First-principles data

## quartz (silicon dioxide) [P3$_2$21, trigonal], Si self-interstitial, lowest-energy configuration for each charge state
r2SCAN results
remark: a doubtful state; depends on the cell's size; not checked against measurements
lowest principal value of the elastic dipole (positive if it expands the crystal) (charge +4, Fermi level at the valence band top): -3.5 eV
middle principal value of the elastic dipole (positive if it expands the crystal) (charge +4, Fermi level at the valence band top): 1.4 eV
highest principal value of the elastic dipole (positive if it expands the crystal) (charge +4, Fermi level at the valence band top): 5.1 eV

## 4H-carborundum, C–O complex ($\mathrm{C_{Si}}$–$\mathrm{O_{i}}$), lowest-energy configuration for each charge state
DD-r²SCAN results
remark: not checked against measurements
lowest principal value of the elastic dipole (positive if it expands the crystal) (charge 0): -12.6 eV
middle principal value of the elastic dipole (positive if it expands the crystal) (charge 0): -6.7 eV
highest principal value of the elastic dipole (positive if it expands the crystal) (charge 0): 15.8 eV

## monoclinic hafnium dioxide [P2$_1$/c, monoclinic], O-site N, lowest-energy configuration for each charge state
HSE06 results
remark: not checked against measurements
lowest principal value of the elastic dipole (positive if it expands the crystal) (charge -1, Fermi level at the valence band top): 0.7 eV
middle principal value of the elastic dipole (positive if it expands the crystal) (charge -1, Fermi level at the valence band top): 1.4 eV
highest principal value of the elastic dipole (positive if it expands the crystal) (charge -1, Fermi level at the valence band top): 5.8 eV

## wurtzite GaN [P63mc], B on Ga's site next to interstitial H, in its lowest form at each charge
HSE06 results
remark: not checked against measurements
lowest principal value of the elastic dipole (positive if it expands the crystal) (charge +1, Fermi level at the valence band top): -13.1 eV
middle principal value of the elastic dipole (positive if it expands the crystal) (charge +1, Fermi level at the valence band top): -9.5 eV
highest principal value of the elastic dipole (positive if it expands the crystal) (charge +1, Fermi level at the valence band top): 5.5 eV

## diamond cubic elemental silicon [Fd$\bar{3}$m, cubic], Al–Li complex ($\mathrm{Al_{Si}}$–$\mathrm{Li_{i}}$), lowest-energy configuration for each charge state
r2SCAN results
lowest principal value of the elastic dipole (positive if it expands the crystal) (charge 0): 5.9 eV
middle principal value of the elastic dipole (positive if it expands the crystal) (charge 0): 5.9 eV
highest principal value of the elastic dipole (positive if it expands the crystal) (charge 0): 7.7 eV

## wurtzite aluminium nitride [P6$_3$mc, hexagonal], Si at an interstitial site, most stable configuration on the diffusion path
r2SCAN results
remark: depends on the cell's size; a rival form or path lies close; not checked against measurements
lowest principal value of the elastic dipole (positive if it expands the crystal) (charge +4, Fermi level at the valence band top): -2.9 eV
middle principal value of the elastic dipole (positive if it expands the crystal) (charge +4, Fermi level at the valence band top): -0.8 eV
highest principal value of the elastic dipole (positive if it expands the crystal) (charge +4, Fermi level at the valence band top): 30.6 eV

## β-Ga2O3 [C2/m], interstitial Li, in its lowest form at each charge
DD-r²SCAN results
remark: not checked against measurements
lowest principal value of the elastic dipole (positive if it expands the crystal) (charge +1, Fermi level at the valence band top): 1.6 eV
middle principal value of the elastic dipole (positive if it expands the crystal) (charge +1, Fermi level at the valence band top): 4.8 eV
highest principal value of the elastic dipole (positive if it expands the crystal) (charge +1, Fermi level at the valence band top): 11.7 eV

## beta-trisilicon tetranitride [P6$_3$/m, hexagonal], Si-site Pd, lowest-energy configuration for each charge state
DD-r²SCAN results
remark: the supercell may bias an open shell's anisotropy; not checked against measurements
lowest principal value of the elastic dipole (positive if it expands the crystal) (charge -2, Fermi level at the valence band top): 14.5 eV
middle principal value of the elastic dipole (positive if it expands the crystal) (charge -2, Fermi level at the valence band top): 23.6 eV
highest principal value of the elastic dipole (positive if it expands the crystal) (charge -2, Fermi level at the valence band top): 31.2 eV

## cubic gallium(III) arsenide, O–H complex ($\mathrm{O_{As}}$–$\mathrm{H_{i}}$), lowest-energy configuration for each charge state
DD-r²SCAN results
lowest principal value of the elastic dipole (positive if it expands the crystal) (charge +2, Fermi level at the valence band top): -0.7 eV
middle principal value of the elastic dipole (positive if it expands the crystal) (charge +2, Fermi level at the valence band top): 6.6 eV
highest principal value of the elastic dipole (positive if it expands the crystal) (charge +2, Fermi level at the valence band top): 7.7 eV

## cubic diamond (carbon), O–O complex ($\mathrm{O_{C}}$–$\mathrm{O_{C}}$), lowest-energy configuration for each charge state
DD-r²SCAN results
remark: the spin is unsure
lowest principal value of the elastic dipole (positive if it expands the crystal) (charge 0): -8.5 eV
middle principal value of the elastic dipole (positive if it expands the crystal) (charge 0): 18.7 eV
highest principal value of the elastic dipole (positive if it expands the crystal) (charge 0): 42.8 eV

## indium gallium zinc oxide [P2/m, monoclinic], Hf–O complex ($\mathrm{Hf_{In}}$–$\mathrm{O_{i}}$), cations ordered, energetically most favourable configuration at each charge
r2SCAN results
remark: not checked against measurements
lowest principal value of the elastic dipole (positive if it expands the crystal) (charge +1, Fermi level at the valence band top): 4.5 eV
middle principal value of the elastic dipole (positive if it expands the crystal) (charge +1, Fermi level at the valence band top): 7.2 eV
highest principal value of the elastic dipole (positive if it expands the crystal) (charge +1, Fermi level at the valence band top): 19.5 eV

## alpha-aluminium oxide, Al-site Sn, lowest-energy configuration for each charge state
r2SCAN results
remark: not checked against measurements
lowest principal value of the elastic dipole (positive if it expands the crystal) (charge -1, Fermi level at the valence band top): 12.8 eV
middle principal value of the elastic dipole (positive if it expands the crystal) (charge -1, Fermi level at the valence band top): 35.0 eV
highest principal value of the elastic dipole (positive if it expands the crystal) (charge -1, Fermi level at the valence band top): 35.0 eV

## m-zirconium oxide, Cl–H complex ($\mathrm{Cl_{O}}$–$\mathrm{H_{i}}$), lowest-energy configuration for each charge state
r2SCAN results
remark: not checked against measurements
lowest principal value of the elastic dipole (positive if it expands the crystal) (charge +2, Fermi level at the valence band top): -0.7 eV
middle principal value of the elastic dipole (positive if it expands the crystal) (charge +2, Fermi level at the valence band top): 6.0 eV
highest principal value of the elastic dipole (positive if it expands the crystal) (charge +2, Fermi level at the valence band top): 21.3 eV

## wurtzite zinc(II) oxide, Cu–F complex ($\mathrm{Cu_{Zn}}$–$\mathrm{F_{O}}$), lowest-energy configuration for each charge state
DD-r²SCAN results
remark: not checked against measurements
lowest principal value of the elastic dipole (positive if it expands the crystal) (charge 0): 3.6 eV
middle principal value of the elastic dipole (positive if it expands the crystal) (charge 0): 5.8 eV
highest principal value of the elastic dipole (positive if it expands the crystal) (charge 0): 6.1 eV

## HfZrO4 [Pc], Al on Hf's site next to interstitial H, an ordered alloy, in its lowest form at each charge
DD-r²SCAN results
remark: not checked against measurements
lowest principal value of the elastic dipole (positive if it expands the crystal) (charge 0): -9.0 eV
middle principal value of the elastic dipole (positive if it expands the crystal) (charge 0): -3.6 eV
highest principal value of the elastic dipole (positive if it expands the crystal) (charge 0): 7.3 eV

## bixbyite indium sesquioxide [Ia$\bar{3}$, cubic], In-site Os, lowest-energy configuration for each charge state
r2SCAN results
remark: the supercell may bias an open shell's anisotropy; not checked against measurements
lowest principal value of the elastic dipole (positive if it expands the crystal) (charge +1, Fermi level at the valence band top): -5.9 eV
middle principal value of the elastic dipole (positive if it expands the crystal) (charge +1, Fermi level at the valence band top): -4.9 eV
highest principal value of the elastic dipole (positive if it expands the crystal) (charge +1, Fermi level at the valence band top): -3.7 eV

## magnesia [Fm$\bar{3}$m, cubic], F–H complex ($\mathrm{F_{O}}$–$\mathrm{H_{i}}$), lowest-energy configuration for each charge state
DD-r²SCAN results
remark: not checked against measurements
lowest principal value of the elastic dipole (positive if it expands the crystal) (charge 0): 8.6 eV
middle principal value of the elastic dipole (positive if it expands the crystal) (charge 0): 8.6 eV
highest principal value of the elastic dipole (positive if it expands the crystal) (charge 0): 19.4 eV